{"formula": "amorphous InGaZnO4", "case": "Ga atom (bonded to 4 O; 3.98 Å from the defect) at interstitial H (charge +1; as a hydroxyl; nearest metals Zn at 2.3 Å, Zn at 2.6 Å, Zn at 2.6 Å, Zn at 2.7 Å and Ga at 2.8 Å)", "xc": "LAK on r²SCAN geometries", "remark": "such values missed their lab check; a learned potential made the glass", "⁷¹Ga QCC (C_Q) [MHz]": -29.0}